Calculated properties

## Si2BP (I-42d, tetragonal)
strained cells' stresses (r²SCAN) results
longitudinal elastic stiffness given to AMSET: 268 GPa

## Cd2ZnTe3 (Cc, monoclinic)
strained cells' stresses (r²SCAN+rVV10) results
longitudinal elastic stiffness given to AMSET: 69 GPa

## ZnSnAsP (I212121, orthorhombic)
strained cells' stresses (r²SCAN) results
longitudinal elastic stiffness given to AMSET: 120 GPa

## Cu2ZnSiSe2S2 (P1, triclinic), temperature: 300, bands: hse06, carriers: holes, doping: 19
strained cells' stresses (r²SCAN) results
longitudinal elastic stiffness given to AMSET: 125 GPa

## K2TiO3 (Cmcm, orthorhombic)
strained cells' stresses (r²SCAN+U) results
longitudinal elastic stiffness given to AMSET: 98 GPa

## AgMg2AlSe4 (I-42m, tetragonal)
strained cells' stresses (r²SCAN+rVV10) results
longitudinal elastic stiffness given to AMSET: 79 GPa

## Cu2MgSnTe4 (I-42m, tetragonal)
strained cells' stresses (r²SCAN) results
longitudinal elastic stiffness given to AMSET: 74 GPa

## half-Heusler ThPtSn
strained cells' stresses (r²SCAN) results
longitudinal elastic stiffness given to AMSET: 178 GPa

## PbLu2Te4 (P2/m, monoclinic), temperature: 600, carriers: electrons, doping: 19
strained cells' stresses (r²SCAN+rVV10) results
longitudinal elastic stiffness given to AMSET: 73 GPa

## MgCd4Se5 (I-4, tetragonal)
strained cells' stresses (r²SCAN+rVV10) results
longitudinal elastic stiffness given to AMSET: 73 GPa

## Zn2Al2S5 (C2, monoclinic), temperature: 300, bands: hse06, carriers: electrons, doping: 19
strained cells' stresses (r²SCAN) results
longitudinal elastic stiffness given to AMSET: 91 GPa

## Sb2TeSe2 (R-3m, rhombohedral)
strained cells' stresses (r²SCAN+rVV10) results
longitudinal elastic stiffness given to AMSET: 62 GPa

## Ba3Co(CN)3 (P63/m, hexagonal)
strained cells' stresses (r²SCAN) results
longitudinal elastic stiffness given to AMSET: 89 GPa

## K2ZrSe3 (Cmc21, orthorhombic)
strained cells' stresses (r²SCAN) results
longitudinal elastic stiffness given to AMSET: 36 GPa

## Mg2TaN3 (Cmc21, orthorhombic)
strained cells' stresses (r²SCAN+rVV10) results
longitudinal elastic stiffness given to AMSET: 204 GPa

## MgAl2GeN4 (Pmn21, orthorhombic), temperature: 300, bands: hse06, carriers: holes, doping: 19
strained cells' stresses (r²SCAN) results
longitudinal elastic stiffness given to AMSET: 332 GPa